Simulation summary

## Sc4GeTe4 in C2/m, (110) surface, 11.3 Å film
HSE06 results
ionization potential (IP): 4.85 eV

## InSb5Te9 in Cm, no. 8, 2D sheet, 2 layers
LDA results
remark: doubtful
ionization potential (IP): 5.11 eV

## CdInPSe, (11-20)-oriented film, about 8 Å thick (on the ordered crystal's own axes)
HSE06 results
ionization potential (IP): 5.96 eV

## CuAsSe2 in Pna21, (100) surface, 3.8 Å film
HSE06 results
ionization potential (IP): 5.80 eV

## WMoS4, neutral antisite S on the Mo sublattice in a sheet, 24-atom cell
HSEsol results
ionization potential (IP): 5.60 eV

## BaIrGeO6 in P312, (11-20) surface, 5.1 Å film
r²SCAN results
remark: not the ground state
ionization potential (IP): 6.43 eV

## PdS (palladium(II) sulfide) in P4_2/mmc, no. 131, (101) face, 12.1 Å film
HSE06 results
ionization potential (IP): 6.15 eV

## InGa3AlSb5 in Cm, no. 8, (010) face, 8.8 Å film
r²SCAN results
ionization potential (IP): 4.84 eV

## Pb2CdTe3 in Immm, (001) surface, 19.9 Å film
PBEsol results
ionization potential (IP): 4.39 eV

## Rb4Au2O in C2/m, no. 12, (010) face, 10.8 Å film
r²SCAN results
ionization potential (IP): 2.70 eV

## Ca2GeS4 in Fddd, no. 70, (001) face, 11.3 Å film
rMS-RPBEl results
ionization potential (IP): 6.10 eV

## Ba2MgAsSb, (100)-oriented film, about 10 Å thick (on the ordered crystal's own axes), with Sr for the outermost Ba
HSE12s results
ionization potential (IP): 3.91 eV

## Pb3SSe2 in C2/c, no. 15, (010) face, 19.2 Å film
r²SCAN results
ionization potential (IP): 4.49 eV

## GaSe (gallium(II) selenide), 2D sheet
PBE0@PBE results
ionization potential (IP): 6.50 eV

## InSeF in C2/m, no. 12, 2D sheet, 2 layers
LDA results
ionization potential (IP): 6.16 eV

## SnGe4S2Te3 in R3m, no. 160, (11-20) face, 6.1 Å film
SOGGA results
ionization potential (IP): 4.95 eV